Simulation summary

Compound; Space group; Functional; Remark; Formation energy [eV per atom]
triclinic SnGe₂SiSeS₇; P1, No. 1; PET-OMat-S (machine-learned potential); -; -0.39
monoclinic VHf₂S₃Se₃; Cm, No. 8; rVV10; -; -1.22
monoclinic Zr₂Hf₃Se₁₀; C2/m, No. 12; vdW-DF3-opt1; doubtful: it includes the strain energy of another functional's geometry; -1.36
trigonal Ga₂Cu₆Cd₃Mg; P3m1, No. 156; SevenNet-l3i5 (machine-learned potential); -; -0.11
Y3ZnAg2; P-3m1; DFT-LDA; doubtful: it includes the strain energy of another functional's geometry; -0.34
KPbP; P63mc; HSE; -; -0.31
rhombohedral AgPd₂La₃; R3̄c, No. 167; vdW-DF2; doubtful: it includes the strain energy of another functional's geometry; -0.67
tetragonal PtMn₂Cr; P4/mmm, No. 123; GGA-PBEsol; doubtful; -0.16
rhombohedral Hg₂SeTe; R3m, No. 160; SOGGA; -; -0.14
hexagonal CoFeSi; P6̄2m, No. 189; GGA-PBEsol; -; -0.42
hexagonal Ga₃Sc₁₀As₃; P6̄2m, No. 189; HSE; -; -0.97
cubic ZnAg₂Mg; Fm3̄m, No. 225; HSE; doubtful: it includes the strain energy of another functional's geometry; -0.16
tetragonal Ir₄RuY₅; P4/mmm, No. 123; PET-MAD-S 1.6 (machine-learned potential); -; -0.79
cubic In₂Y₆N; Fm3̄m, No. 225; vdW-DF2; doubtful: it includes the strain energy of another functional's geometry; -0.59
tetragonal NiVBaP₂; I4̄m2, No. 119; HSE; doubtful: it includes the strain energy of another functional's geometry; -1.04
Ba3Sr2Ca; Cmmm; rMS-RPBEl; doubtful: it includes the strain energy of another functional's geometry; 0.03